Within scalar-relativistic ωB97M-V, the strontium–xenon neutral-atom pair in isolation (state: lowest found, energy reference: free atoms) (remark: not checked against measurements) is found to have an E_int at R = 0.8 Å of 625.9 eV, an E_int at R = 0.9 Å of 403.5 eV, an E_int at R = 1 Å of 273.4 eV, an E_int at R = 1.1 Å of 191.5 eV, an E_int at R = 1.2 Å of 136.7 eV and an E_int at R = 1.3 Å of 98.33 eV.
the chromium–lanthanum neutral-atom pair in isolation (state: lowest found, energy reference: free atoms) was studied in scalar-relativistic PBE0 (remark: not checked against measurements), where its E_int at R = 2.2 Å equals -0.845 eV.
an isolated pair of neutral W and Pb atoms (lowest electronic state found, relative to the separate atoms) was studied in scalar-relativistic MP2 (remark: not checked against measurements), where its E_int at R = 0.9 Å equals 558.0 eV, its E_int at R = 1 Å equals 347.5 eV and its E_int at R = 1.1 Å equals 222.6 eV.
the silicon–antimony neutral-atom pair in isolation (state: lowest found, energy reference: free atoms) was studied in scalar-relativistic LDA (remark: not checked against measurements), where its E_int at R = 1.3 Å equals 32.30 eV, its E_int at R = 1.4 Å equals 20.64 eV, its E_int at R = 1.5 Å equals 12.41 eV, its E_int at R = 1.6 Å equals 6.610 eV, its E_int at R = 1.8 Å equals -0.130 eV and its E_int at R = 2 Å equals -2.968 eV.
the beryllium–selenium neutral-atom pair in isolation (state: lowest found, energy reference: free atoms) was studied in scalar-relativistic r2SCAN (remark: not checked against measurements), where its E_int at R = 0.8 Å equals 67.82 eV, its E_int at R = 0.9 Å equals 44.34 eV, its E_int at R = 1 Å equals 28.99 eV, its E_int at R = 1.1 Å equals 18.22 eV, its E_int at R = 1.2 Å equals 10.55 eV and its E_int at R = 1.3 Å equals 5.207 eV.
the gallium–zirconium neutral-atom pair in isolation (state: lowest found, energy reference: free atoms) was studied in scalar-relativistic MP2 (remark: not checked against measurements), where its E_int at R = 0.9 Å equals 216.4 eV, its E_int at R = 1 Å equals 139.3 eV, its E_int at R = 1.1 Å equals 90.67 eV, its E_int at R = 1.2 Å equals 59.26 eV, its E_int at R = 1.3 Å equals 38.85 eV and its E_int at R = 1.4 Å equals 25.53 eV.
Within scalar-relativistic MP2, the manganese–thallium neutral-atom pair in isolation (state: lowest found, energy reference: free atoms) (remark: not checked against measurements; lacks spin-orbit coupling, which matters here) is found to have an E_int at R = 1 Å of 183.8 eV, an E_int at R = 1.1 Å of 121.4 eV, an E_int at R = 1.2 Å of 81.83 eV, an E_int at R = 1.3 Å of 54.15 eV, an E_int at R = 1.4 Å of 38.21 eV and an E_int at R = 1.5 Å of 25.84 eV.
Within scalar-relativistic LDA, an isolated pair of neutral I and Xe atoms (lowest electronic state found, relative to the separate atoms) (remark: not checked against measurements) is found to have an E_int at R = 1.4 Å of 80.24 eV, an E_int at R = 1.5 Å of 57.06 eV, an E_int at R = 1.6 Å of 40.60 eV, an E_int at R = 1.8 Å of 20.90 eV, an E_int at R = 2 Å of 10.52 eV and an E_int at R = 2.2 Å of 5.011 eV.
the phosphorus–germanium neutral-atom pair in isolation (state: lowest found, energy reference: free atoms) was studied in scalar-relativistic MP2 (remark: not checked against measurements), where its E_int at R = 1.8 Å equals -2.137 eV and its E_int at R = 2 Å equals -3.072 eV.
Within scalar-relativistic CCSD(T), the boron–palladium neutral-atom pair in isolation (state: lowest found, energy reference: free atoms) (remark: not checked against measurements) is found to have an E_int at R = 0.4 Å of 901.1 eV, an E_int at R = 0.45 Å of 652.8 eV, an E_int at R = 0.5 Å of 485.6 eV, an E_int at R = 0.6 Å of 281.9 eV, an E_int at R = 0.8 Å of 92.55 eV and an E_int at R = 0.9 Å of 51.52 eV.
the zinc–bismuth neutral-atom pair in isolation (state: lowest found, energy reference: free atoms) was studied in scalar-relativistic MP2 (remark: not checked against measurements; lacks spin-orbit coupling, which matters here), where its E_int at R = 1.1 Å equals 131.5 eV, its E_int at R = 1.2 Å equals 83.29 eV, its E_int at R = 1.3 Å equals 53.26 eV, its E_int at R = 1.4 Å equals 34.36 eV, its E_int at R = 1.5 Å equals 22.27 eV and its E_int at R = 1.6 Å equals 14.43 eV.
Within scalar-relativistic ωB97M-V, the germanium–gold neutral-atom pair in isolation (state: lowest found, energy reference: free atoms) (remark: not checked against measurements) is found to have an E_int at R = 0.35 Å of 8715.8 eV, an E_int at R = 0.4 Å of 5976.4 eV, an E_int at R = 0.45 Å of 4222.5 eV, an E_int at R = 0.5 Å of 3024.0 eV, an E_int at R = 0.6 Å of 1585.3 eV and an E_int at R = 0.7 Å of 887.2 eV.
the boron–potassium neutral-atom pair in isolation (state: lowest found, energy reference: free atoms) was studied in scalar-relativistic PBE0 (remark: not checked against measurements), where its E_int at R = 2.2 Å equals -0.478 eV.
an isolated pair of neutral Lu and Pt atoms (lowest electronic state found, relative to the separate atoms) was studied in scalar-relativistic LDA (remark: not checked against measurements; lacks spin-orbit coupling, which matters here), where its E_int at R = 1.8 Å equals -1.925 eV and its E_int at R = 2 Å equals -5.687 eV.
the potassium–cobalt neutral-atom pair in isolation (state: lowest found, energy reference: free atoms) was studied in scalar-relativistic CCSD(T) (remark: not checked against measurements), where its E_int at R = 0.5 Å equals 983.0 eV, its E_int at R = 0.6 Å equals 531.0 eV, its E_int at R = 0.7 Å equals 288.2 eV, its E_int at R = 0.8 Å equals 165.2 eV, its E_int at R = 0.9 Å equals 99.88 eV and its E_int at R = 1 Å equals 62.81 eV.
an isolated pair of neutral Ru and Pt atoms (lowest electronic state found, relative to the separate atoms) was studied in scalar-relativistic Hartree-Fock (remark: not checked against measurements; lacks spin-orbit coupling, which matters here), where its E_int at R = 1.1 Å equals 154.4 eV, its E_int at R = 1.2 Å equals 95.70 eV, its E_int at R = 1.3 Å equals 60.18 eV, its E_int at R = 1.4 Å equals 38.62 eV, its E_int at R = 1.5 Å equals 24.96 eV and its E_int at R = 1.6 Å equals 16.39 eV.
Within scalar-relativistic MP2, the tin–iodine neutral-atom pair in isolation (state: lowest found, energy reference: free atoms) (remark: not checked against measurements) is found to have an E_int at R = 1.5 Å of 39.32 eV, an E_int at R = 1.6 Å of 26.22 eV, an E_int at R = 1.8 Å of 10.58 eV, an E_int at R = 2 Å of 2.840 eV, an E_int at R = 2.2 Å of -0.852 eV and an E_int at R = 2.4 Å of -2.459 eV.
Within scalar-relativistic ωB97M-V, the nickel–copper neutral-atom pair in isolation (state: lowest found, energy reference: free atoms) (remark: not checked against measurements) is found to have an E_int at R = 0.25 Å of 8545.7 eV, an E_int at R = 0.3 Å of 5534.4 eV, an E_int at R = 0.35 Å of 3792.0 eV, an E_int at R = 0.4 Å of 2575.0 eV, an E_int at R = 0.45 Å of 1759.6 eV and an E_int at R = 0.5 Å of 1233.3 eV.
an isolated pair of neutral Cd and Hg atoms (lowest electronic state found, relative to the separate atoms) was studied in scalar-relativistic LDA (remark: not checked against measurements), where its E_int at R = 1.5 Å equals 39.52 eV, its E_int at R = 1.6 Å equals 25.78 eV, its E_int at R = 1.8 Å equals 10.84 eV, its E_int at R = 2 Å equals 4.395 eV, its E_int at R = 2.2 Å equals 1.627 eV and its E_int at R = 2.4 Å equals 0.460 eV.
Within scalar-relativistic PBE0, an isolated neutral Tl–Tl atom pair (state: lowest found, energy reference: free atoms) (remark: not checked against measurements) is found to have an E_int at R = 0.45 Å of 8446.2 eV, an E_int at R = 0.5 Å of 5906.3 eV, an E_int at R = 0.6 Å of 3147.0 eV, an E_int at R = 0.7 Å of 1800.8 eV, an E_int at R = 0.8 Å of 1070.5 eV and an E_int at R = 0.9 Å of 657.9 eV.
Within scalar-relativistic PBE0, the sodium–nickel neutral-atom pair in isolation (state: lowest found, energy reference: free atoms) (remark: not checked against measurements) is found to have an E_int at R = 0.45 Å of 821.8 eV, an E_int at R = 0.5 Å of 598.7 eV, an E_int at R = 0.6 Å of 339.7 eV, an E_int at R = 0.7 Å of 205.8 eV, an E_int at R = 0.8 Å of 127.4 eV and an E_int at R = 0.9 Å of 77.96 eV.
an isolated neutral Ni–Ni atom pair (state: lowest found, energy reference: free atoms) was studied in scalar-relativistic Hartree-Fock (remark: not checked against measurements), where its E_int at R = 2 Å equals 2.638 eV.
Within scalar-relativistic LDA, an isolated pair of neutral C and Mn atoms (lowest electronic state found, relative to the separate atoms) (remark: not checked against measurements) is found to have an E_int at R = 0.1 Å of 10756.0 eV, an E_int at R = 0.125 Å of 7510.3 eV, an E_int at R = 0.15 Å of 5488.8 eV, an E_int at R = 0.2 Å of 3162.1 eV, an E_int at R = 0.25 Å of 1950.4 eV and an E_int at R = 0.3 Å of 1275.1 eV.
the neon–silicon neutral-atom pair in isolation (state: lowest found, energy reference: free atoms) was studied in scalar-relativistic Hartree-Fock (remark: not checked against measurements), where its E_int at R = 0.8 Å equals 86.70 eV, its E_int at R = 0.9 Å equals 50.82 eV, its E_int at R = 1 Å equals 30.47 eV, its E_int at R = 1.1 Å equals 18.78 eV, its E_int at R = 1.2 Å equals 11.94 eV and its E_int at R = 1.3 Å equals 7.853 eV.